Compound & Space group & Case & Method & Calculated band gap [eV] \\
\hline
MnGaGe & Fmmm & - & vdW-DF-cx & 0.0 \\
ScRhCuMg & F-43m & - & HSE06 & 0.0 \\
Co$_2$In$_2$Ge & P-3m1 & - & HSE06 & 0.0 \\
GaAl$_2$BN$_4$ & I-42m & ε$_{biax}$ = -3% in the (001) plane & r2SCAN & 3.9 \\